crystal	system	method	remark	electron affinity (from the bulk band edge, mean of both faces) [eV]
free-standing HfO2 slab (parent phase: monoclinic P21/c, orientation: (-101), cation layers: 7)	bare surfaces	HSE06 on r2SCAN+rVV10 geometries	not checked against measurements; the k-mesh can miss a band edge	2.10
a free-standing (-111) film of 6 cation layers cut from monoclinic (P21/c) ZrO2	with 2 H2O taken up on each face per 44 Å² cell	r2SCAN+rVV10	not checked against measurements; sensitive to the arrangement of H; the k-mesh can miss a band edge	2.47